Crystal  Symmetry  Method  Number of 4d electrons per yttrium atom in filled states  Band center ε_4d − E$_{F}$ of occupied Y states [eV]  Number of 2p electrons per oxygen atom in filled states  Band center ε_2p − E$_{F}$ of occupied O states [eV]
CaY$_{15}$O$_{24}$  C2, monoclinic  r²SCAN  1.2  -1.89  4.9  -1.32